Simulation summary

compound	space group	system	method	remark	result
tetragonal UCo$_{5}$Si$_{3}$	P4/mmm	ε$_{biax}$ = +1.5% in the (001) plane	r2SCAN-L	-	DOS near E$_{F}$ (about ±0.2 eV) 0.568 states/eV per atom; DOS spin polarization near E$_{F}$ 39.11 %; largest local magnetic moment (spin contribution) 1.958 μ_B
tetragonal Mg$_{3}$Cu$_{4}$Al	I4/mmm	-	SOGGA	-	DOS near E$_{F}$ (about ±0.2 eV) 0.238 states/eV per atom
BaSrMg2Si2	P4mm	-	AM05	-	DOS near E$_{F}$ (about ±0.2 eV) 0.102 states/eV per atom
trigonal InB$_{2}$NSb$_{2}$	P3m1	-	HSE	-	DOS near E$_{F}$ (about ±0.2 eV) 0.056 states/eV per atom; Voigt–Reuss–Hill shear modulus 67.89 GPa; VRH Young's modulus 167.3 GPa; elastic stiffness c11 215.2 GPa; elastic stiffness c12 57.75 GPa; elastic stiffness c13 38.45 GPa
hexagonal Ti$_{6}$CuTe$_{2}$	P$\bar{6}$2m	-	r²SCAN	-	DOS near E$_{F}$ (about ±0.2 eV) 0.584 states/eV per atom
monoclinic CrRu$_{2}$Rh$_{6}$	C2/m	ε$_{biax}$ = +1.2% in the (001) plane	GGA-PBEsol	-	DOS near E$_{F}$ (about ±0.2 eV) 1.128 states/eV per atom; total energy per atom referenced to zero strain 7.050 meV/atom; average of the two in-plane principal stresses (tension taken as positive) 6.865 GPa
cubic Cr$_{3}$Ge	Fm$\bar{3}$m	-	LDA+SOC	-	DOS near E$_{F}$ (about ±0.2 eV) 1.123 states/eV per atom; largest local magnetic moment (spin contribution) 0.000 μ_B
hexagonal AlB$_{2}$	P6/mmm	+3% axial strain in the [11$\bar{2}$0] direction	GGA-PBEsol	-	DOS near E$_{F}$ (about ±0.2 eV) 0.124 states/eV per atom; total energy per atom referenced to zero strain 12.70 meV/atom; uniaxial stress (+ tensile, − compressive) 15.76 GPa
SrCu	Pm-3m	-	vdW-DF-cx	-	DOS near E$_{F}$ (about ±0.2 eV) 0.755 states/eV per atom; average Fermi velocity 6.089 10⁵ m/s; Voigt–Reuss–Hill shear modulus 17.75 GPa; VRH Young's modulus 46.28 GPa; energy relative to the P63/mmc phase 155.4 meV/atom; Poisson's ratio (Voigt–Reuss–Hill average) 0.304
tetragonal ordered ZrTa$_{1.5}$Nb$_{0.5}$N	P4mm	ε$_{biax}$ = -0.8% in the (001) plane	HSE	-	DOS near E$_{F}$ (about ±0.2 eV) 0.451 states/eV per atom
orthorhombic BaPd$_{2}$Al$_{5}$	Immm	-	mBEEF	-	DOS near E$_{F}$ (about ±0.2 eV) 0.323 states/eV per atom
tetragonal MnFe$_{4}$Co$_{2}$Pd	I4/mmm	-	HSEsol	-	DOS near E$_{F}$ (about ±0.2 eV) 0.361 states/eV per atom; DOS spin polarization near E$_{F}$ -23.78 %; largest local magnetic moment (spin contribution) 3.575 μ_B
rhombohedral MnFe$_{3}$Ga$_{4}$	R3	-	r²SCAN	-	DOS near E$_{F}$ (about ±0.2 eV) 0.529 states/eV per atom; DOS spin polarization near E$_{F}$ -66.50 %; largest local magnetic moment (spin contribution) 3.099 μ_B
monoclinic HfTaV$_{2}$C$_{4}$	C2/m	+1.5% axial strain in the [100] direction	BEEF-vdW	doubtful: the average over energy may be far from the value at the Fermi level itself, and can even change the other way	DOS near E$_{F}$ (about ±0.2 eV) 0.438 states/eV per atom
tetragonal CoFe$_{3}$Ni$_{4}$	P4/mmm	sheared by +3% between the [100] and [001] axes	GGA-PBEsol	-	DOS near E$_{F}$ (about ±0.2 eV) 0.760 states/eV per atom; DOS spin polarization near E$_{F}$ -45.33 %; largest local magnetic moment (spin contribution) 2.508 μ_B; total energy per atom referenced to zero strain 4.474 meV/atom; tangential stress 4.439 GPa
Ag2Cu3Al5	Cm	-2.4% biaxial strain in the (100) plane	GGA-PBEsol	-	DOS near E$_{F}$ (about ±0.2 eV) 0.226 states/eV per atom; total energy per atom referenced to zero strain 12.11 meV/atom; average of the two in-plane principal stresses (tension taken as positive) -5.388 GPa
tetragonal V$_{6}$MoFe	P4/mmm	ε$_{biax}$ = +2.4% in the (001) plane	v2-sregTM	-	DOS near E$_{F}$ (about ±0.2 eV) 1.064 states/eV per atom
orthorhombic Eu$_{2}$PtCuAl$_{4}$	Amm2	-	HSEsol	-	DOS near E$_{F}$ (about ±0.2 eV) 0.395 states/eV per atom; DOS spin polarization near E$_{F}$ 0.66 %; largest local magnetic moment (spin contribution) 6.967 μ_B
trigonal PdAuSb$_{2}$	P$\bar{3}$m1	2 GPa	OFR2	-	DOS near E$_{F}$ (about ±0.2 eV) 0.408 states/eV per atom; average Fermi velocity 7.657 10⁵ m/s
tetragonal Cu$_{2}$GaTiS$_{4}$	I$\bar{4}$	lattice parameters set to Cu$_{2}$GaAlS$_{4}$ values	GGA-PBEsol	-	DOS near E$_{F}$ (about ±0.2 eV) 0.354 states/eV per atom; DOS spin polarization near E$_{F}$ 90.80 %; largest local magnetic moment (spin contribution) 0.751 μ_B
CdHg2Se3	F222	-	GGA-PBEsol	doubtful: the k-mesh, or the interpolation on it, may be too coarse	DOS near E$_{F}$ (about ±0.2 eV) 0.284 states/eV per atom
B11 TiAu	P4/nmm	ε$_{biax}$ = +3% in the (110) plane	r²SCAN	-	DOS near E$_{F}$ (about ±0.2 eV) 0.520 states/eV per atom; average Fermi velocity 4.187 10⁵ m/s; total energy per atom referenced to zero strain 25.34 meV/atom; average of the two in-plane principal stresses (tension taken as positive) 7.680 GPa
cubic Nb$_{3}$Sn	-	ε$_{biax}$ = -3% in the (110) plane	HSE12s	doubtful: the cells may differ in a second way, such as a distortion that only some of them made, so their differences needn't come from the stated change	DOS near E$_{F}$ (about ±0.2 eV) 0.865 states/eV per atom
hexagonal Zr$_{6}$PtSe$_{2}$	P$\bar{6}$2m	-	optPBE-vdW	-	DOS near E$_{F}$ (about ±0.2 eV) 0.537 states/eV per atom
trigonal NbCr$_{3}$Al$_{2}$C$_{2}$	P3m1	-	AM05	-	DOS near E$_{F}$ (about ±0.2 eV) 0.724 states/eV per atom
tetragonal PdAuIn	I4mm	-0.75% axial strain in the [001] direction	r²SCAN	-	DOS near E$_{F}$ (about ±0.2 eV) 0.338 states/eV per atom; average Fermi velocity 11.04 10⁵ m/s; total energy per atom referenced to zero strain 0.190 meV/atom; uniaxial stress (+ tensile, − compressive) -0.559 GPa
cubic WCu$_{7}$	Fm$\bar{3}$m	-	optB88-vdW	-	DOS near E$_{F}$ (about ±0.2 eV) 1.030 states/eV per atom
Lu6TeSSe	Cm	-	mBEEF	-	DOS near E$_{F}$ (about ±0.2 eV) 0.622 states/eV per atom
orthorhombic Hf$_{4}$TiAl$_{3}$	Fmmm	-	optB88-vdW	-	DOS near E$_{F}$ (about ±0.2 eV) 1.011 states/eV per atom
orthorhombic LaIrPd	Imma	ε$_{biax}$ = +3% in the (001) plane	r²SCAN	-	DOS near E$_{F}$ (about ±0.2 eV) 0.580 states/eV per atom; total energy per atom referenced to zero strain 13.38 meV/atom; average of the two in-plane principal stresses (tension taken as positive) 3.440 GPa
tetragonal Nb$_{5}$W$_{4}$Co	P4/mmm	ε$_{biax}$ = -1.5% in the (100) plane	GAM	not the ground state; doubtful	DOS near E$_{F}$ (about ±0.2 eV) 0.793 states/eV per atom
tetragonal NdCu2GeP	I4mm	-	MS-B86bl	-	DOS near E$_{F}$ (about ±0.2 eV) 0.738 states/eV per atom; DOS spin polarization near E$_{F}$ 73.71 %; largest local magnetic moment (spin contribution) 2.915 μ_B